Computed values

compound & system & functional & remark & s contribution to the local spin moment in the PAW sphere [electrons] & p-projected spin density integrated over the atomic PAW sphere [electrons] \\
\hline
amorphous InGaZnO$_4$ & O atom (neighbours Ga at 1.88 Å (which has 4 O), Zn at 2.03 Å (4 O), In at 2.24 Å (5 O), In at 2.30 Å (5 O); 3.74 Å from the defect) at an O vacancy holding two H (charge +1; as H2; the missing O was bonded to 2 In and 1 Ga; nearest metals In at 2.1 Å, Ga at 2.3 Å, In at 3.0 Å, Ga at 3.7 Å and Ga at 3.8 Å) & HSE06 on r2SCAN geometries & a learned potential made the glass; it may ionize in a larger cell; this form is never the stable one in HSE06 & 0.008 & 0.030 \\